| compound | symmetry | functional | result | measured |
|---|---|---|---|---|
| chalcopyrite BeSnAs2 | - | r2SCAN | directionally averaged linear thermal expansion coefficient α_L at 100 K 2.3 10⁻⁶/K; directionally averaged linear thermal expansion coefficient α_L at 200 K 5.1 10⁻⁶/K; directionally averaged linear thermal expansion coefficient α_L at 300 K 6.4 10⁻⁶/K; directionally averaged linear thermal expansion coefficient α_L at 400 K 7.1 10⁻⁶/K; directionally averaged linear thermal expansion coefficient α_L at 500 K 7.4 10⁻⁶/K; directionally averaged linear thermal expansion coefficient α_L at 700 K 7.8 10⁻⁶/K | - |
| Sr5V3O13 | P63/m, hexagonal | r2SCAN | directionally averaged linear thermal expansion coefficient α_L at 1000 K 12.9 10⁻⁶/K | - |
| Gd3GaO6 | Cmc21, orthorhombic | r2SCAN | directionally averaged linear thermal expansion coefficient α_L at 1000 K 9.7 10⁻⁶/K; directionally averaged linear thermal expansion coefficient α_L at 1300 K 9.8 10⁻⁶/K | - |
| Al4TiO8 | C2/m, monoclinic | r2SCAN | directionally averaged linear thermal expansion coefficient α_L at 1300 K 7.1 10⁻⁶/K | - |
| hexagonal perovskite Ba5Nb4O15 | - | r2SCAN | directionally averaged linear thermal expansion coefficient α_L at 1000 K 14.2 10⁻⁶/K | - |
| 1T-ZrS2 | P-3m1 | r2SCAN+rVV10 | directionally averaged linear thermal expansion coefficient α_L at 100 K 9.2 10⁻⁶/K; directionally averaged linear thermal expansion coefficient α_L at 200 K 12.3 10⁻⁶/K; directionally averaged linear thermal expansion coefficient α_L at 300 K 13.3 10⁻⁶/K; directionally averaged linear thermal expansion coefficient α_L at 400 K 13.7 10⁻⁶/K; directionally averaged linear thermal expansion coefficient α_L at 500 K 13.9 10⁻⁶/K; directionally averaged linear thermal expansion coefficient α_L at 700 K 14.0 10⁻⁶/K | linear thermal expansion coefficient 11.7 10⁻⁶/K (300 to 1273 K) |
| W6Co6C | Fd-3m, cubic | r2SCAN | directionally averaged linear thermal expansion coefficient α_L at 100 K 4.7 10⁻⁶/K; directionally averaged linear thermal expansion coefficient α_L at 200 K 6.8 10⁻⁶/K; directionally averaged linear thermal expansion coefficient α_L at 300 K 7.4 10⁻⁶/K; directionally averaged linear thermal expansion coefficient α_L at 400 K 7.7 10⁻⁶/K; directionally averaged linear thermal expansion coefficient α_L at 500 K 7.8 10⁻⁶/K; directionally averaged linear thermal expansion coefficient α_L at 700 K 8.0 10⁻⁶/K | - |
| La3Ta2N6 | I4/mmm, tetragonal | r2SCAN | directionally averaged linear thermal expansion coefficient α_L at 100 K 5.3 10⁻⁶/K; directionally averaged linear thermal expansion coefficient α_L at 200 K 7.2 10⁻⁶/K; directionally averaged linear thermal expansion coefficient α_L at 300 K 8.1 10⁻⁶/K; directionally averaged linear thermal expansion coefficient α_L at 400 K 8.6 10⁻⁶/K; directionally averaged linear thermal expansion coefficient α_L at 500 K 8.8 10⁻⁶/K; directionally averaged linear thermal expansion coefficient α_L at 700 K 9.1 10⁻⁶/K | - |
| D03 Ta3W | Fm-3m | r2SCAN | directionally averaged linear thermal expansion coefficient α_L at 1000 K 6.6 10⁻⁶/K; directionally averaged linear thermal expansion coefficient α_L at 1300 K 6.7 10⁻⁶/K | - |
| InAl3As4 | P-43m, cubic | r2SCAN | directionally averaged linear thermal expansion coefficient α_L at 1000 K 5.8 10⁻⁶/K; directionally averaged linear thermal expansion coefficient α_L at 1300 K 5.9 10⁻⁶/K | - |
| chalcopyrite CuAlS2 | I-42d, tetragonal | r2SCAN | directionally averaged linear thermal expansion coefficient α_L at 100 K 3.5 10⁻⁶/K; directionally averaged linear thermal expansion coefficient α_L at 200 K 6.9 10⁻⁶/K; directionally averaged linear thermal expansion coefficient α_L at 300 K 8.3 10⁻⁶/K; directionally averaged linear thermal expansion coefficient α_L at 400 K 8.9 10⁻⁶/K; directionally averaged linear thermal expansion coefficient α_L at 500 K 9.2 10⁻⁶/K; directionally averaged linear thermal expansion coefficient α_L at 700 K 9.5 10⁻⁶/K | - |
| Zr5NiSb3 | P63/mcm, hexagonal | r2SCAN | directionally averaged linear thermal expansion coefficient α_L at 100 K 7.1 10⁻⁶/K; directionally averaged linear thermal expansion coefficient α_L at 200 K 9.4 10⁻⁶/K; directionally averaged linear thermal expansion coefficient α_L at 300 K 9.9 10⁻⁶/K; directionally averaged linear thermal expansion coefficient α_L at 400 K 10.2 10⁻⁶/K; directionally averaged linear thermal expansion coefficient α_L at 500 K 10.3 10⁻⁶/K; directionally averaged linear thermal expansion coefficient α_L at 700 K 10.5 10⁻⁶/K | - |
| Cd4Te3Se | P-43m, cubic | r2SCAN+rVV10 | directionally averaged linear thermal expansion coefficient α_L at 1000 K 4.8 10⁻⁶/K; directionally averaged linear thermal expansion coefficient α_L at 1300 K 4.8 10⁻⁶/K | - |
| CoRu | Pmma, orthorhombic | r2SCAN | directionally averaged linear thermal expansion coefficient α_L at 1000 K 11.3 10⁻⁶/K; directionally averaged linear thermal expansion coefficient α_L at 1300 K 11.5 10⁻⁶/K | - |
| FeIr3 | Pm-3m, cubic | r2SCAN | directionally averaged linear thermal expansion coefficient α_L at 1000 K 8.9 10⁻⁶/K; directionally averaged linear thermal expansion coefficient α_L at 1300 K 9.0 10⁻⁶/K | - |
| rutile GeO2 | P42/mnm | r2SCAN | directionally averaged linear thermal expansion coefficient α_L at 1000 K 7.7 10⁻⁶/K; directionally averaged linear thermal expansion coefficient α_L at 1300 K 7.9 10⁻⁶/K | - |
| cubic NiP2 | - | r2SCAN | directionally averaged linear thermal expansion coefficient α_L at 100 K 2.3 10⁻⁶/K; directionally averaged linear thermal expansion coefficient α_L at 200 K 5.8 10⁻⁶/K; directionally averaged linear thermal expansion coefficient α_L at 300 K 7.3 10⁻⁶/K; directionally averaged linear thermal expansion coefficient α_L at 400 K 8.0 10⁻⁶/K; directionally averaged linear thermal expansion coefficient α_L at 500 K 8.3 10⁻⁶/K; directionally averaged linear thermal expansion coefficient α_L at 700 K 8.6 10⁻⁶/K | - |
| L12 TiPt3 | Pm-3m | r2SCAN | directionally averaged linear thermal expansion coefficient α_L at 100 K 7.0 10⁻⁶/K; directionally averaged linear thermal expansion coefficient α_L at 200 K 8.9 10⁻⁶/K; directionally averaged linear thermal expansion coefficient α_L at 300 K 9.3 10⁻⁶/K; directionally averaged linear thermal expansion coefficient α_L at 400 K 9.5 10⁻⁶/K; directionally averaged linear thermal expansion coefficient α_L at 500 K 9.6 10⁻⁶/K; directionally averaged linear thermal expansion coefficient α_L at 700 K 9.7 10⁻⁶/K | - |
| GaAlP2 | R3m, rhombohedral | r2SCAN | directionally averaged linear thermal expansion coefficient α_L at 100 K 0.7 10⁻⁶/K; directionally averaged linear thermal expansion coefficient α_L at 200 K 3.2 10⁻⁶/K; directionally averaged linear thermal expansion coefficient α_L at 300 K 4.4 10⁻⁶/K; directionally averaged linear thermal expansion coefficient α_L at 400 K 4.9 10⁻⁶/K; directionally averaged linear thermal expansion coefficient α_L at 500 K 5.2 10⁻⁶/K; directionally averaged linear thermal expansion coefficient α_L at 700 K 5.5 10⁻⁶/K | - |
| half-Heusler TaRuSb | - | r2SCAN | directionally averaged linear thermal expansion coefficient α_L at 1000 K 6.1 10⁻⁶/K; directionally averaged linear thermal expansion coefficient α_L at 1300 K 6.1 10⁻⁶/K | - |
| ScAl7N8 | Cm, monoclinic | r2SCAN | directionally averaged linear thermal expansion coefficient α_L at 200 K 1.7 10⁻⁶/K; directionally averaged linear thermal expansion coefficient α_L at 300 K 3.2 10⁻⁶/K; directionally averaged linear thermal expansion coefficient α_L at 400 K 4.2 10⁻⁶/K; directionally averaged linear thermal expansion coefficient α_L at 500 K 4.7 10⁻⁶/K; directionally averaged linear thermal expansion coefficient α_L at 700 K 5.3 10⁻⁶/K; directionally averaged linear thermal expansion coefficient α_L at 1000 K 5.7 10⁻⁶/K | - |
| Pt2Si | I4/mmm, tetragonal | r2SCAN | directionally averaged linear thermal expansion coefficient α_L at 100 K 5.2 10⁻⁶/K; directionally averaged linear thermal expansion coefficient α_L at 200 K 7.4 10⁻⁶/K; directionally averaged linear thermal expansion coefficient α_L at 300 K 8.2 10⁻⁶/K; directionally averaged linear thermal expansion coefficient α_L at 400 K 8.5 10⁻⁶/K; directionally averaged linear thermal expansion coefficient α_L at 500 K 8.7 10⁻⁶/K; directionally averaged linear thermal expansion coefficient α_L at 700 K 8.8 10⁻⁶/K | - |